Calculations on a W dopant on a Zr site in D023 zirconium trialuminide (I4/mmm) (12.5% W doping) with PBEsol yield a DOS within ~0.4 eV of EF of 0.305 states/eV per atom. Calculations on a neutral native Cl interstitial in La2NCl3 (Ibam) (24-site supercell) with PBEsol+D3 yield a computed largest energy gap near the Fermi level of 3.201 eV and a computed HOMO-LUMO energy gap ΔEHL of 0.000 eV. With SCAN, we obtain for the (110) facet of ZB indium phosphide (10.5 Å thick) an ionization energy of 5.4 eV. In experiments on it, the ionisation energy is 5.69 eV (zincblende, (110) face, 300 K, photoemission). Calculations on the (110) facet of chalcopyrite zinc silicon phosphide (I-42d) (5.7 Å thick) with PBE yield an avg. NN distance rNN of 2.246 Å, a separation of the film's two opposite outermost atomic planes of 4.517 Å and a separation of the closest pair of atoms of 2.150 Å. Calculations on the (111) facet of cubic silver oxide (5.4 Å thick) with PBE+D3(BJ) (remark: doubtful: it includes the strain energy of another functional's geometry) yield a specific surface energy of 0.7 J m⁻². With r²SCAN+D3(BJ), we obtain for the (100) facet of BaBiO2Cl (Cmcm) (8.7 Å thick) an ionization energy of 4.8 eV. Calculations on the (100) surface of ZrCoH3 (Cmcm) (5.3 Å film) with r²SCAN+rVV10 yield a DOS within ~0.2 eV of EF of 0.210 states/eV per atom, a spin polarization P close to the Fermi level of -9.59 % and a largest single-site spin moment (m_max) of 1.249 μB. With HSE06@PBE, we obtain for the (11-20) facet of CdZnSe2 (P3m1) (8.1 Å thick) an electron affinity χ of 3.6 eV.